Si(100)-2×1 saturated with coadsorbed OH and H (one pair per dimer, all OH on one side of the row), reaction O-H* + InMe3 → O-InMe2* + CH4 (first ligand exchange), slab area 1.18 nm² per cell by HSE06-D3(BJ)//r2SCAN+rVV10 with a ωB97M-V cluster correction (remark: not checked against measurements) => adsorption energy before reaction (negative if bound) -0.96 eV, reaction energy (from the separated reactants to the separated products) -1.81 eV, reaction energy (from the separated reactants to the adsorbed products, before desorption) -1.97 eV, desorption energy of the gaseous product 0.16 eV
amorphous SiO2 with 4.1 OH per nm², reaction O-H* + SiH3(NMe2) → O-SiH3* + HNMe2 (first ligand exchange), 1.45 nm² cell by HSE06-D3(BJ)//r2SCAN+rVV10 (remark: not checked against measurements; one patch of a glass that a learned potential made) => adsorption energy before reaction (negative if bound) -0.88 eV, reaction energy (from the separated reactants to the separated products) -0.58 eV, reaction energy (from the separated reactants to the separated products, at the best site found) -0.78 eV, reaction energy (from the separated reactants to the adsorbed products, before desorption) -1.25 eV, desorption energy of the gaseous product 0.67 eV